We ran HSE06 on NpF4 (I422, #97) and found that its magnetic moment is 0.60 μB per atom.
When Cr2CoIr2B4 (Cmmm, #65) is calculated with r2SCAN, the shear modulus μ is 141 GPa and the E is 357 GPa.
When N3S3Cl3 (P21/m, #11) is calculated with r²SCAN+rVV10, the calculated band-gap energy is 2.53 eV.
When Mn2TiRuO6 (R3, #146) is calculated with HSE06, the maximum atomic magnetic moment μ_max is 4.12 μB, the μ_0M is 0.86 T and the energy of the lowest non-ferromagnetic order relative to the ferromagnetic state is 5 meV per magnetic atom.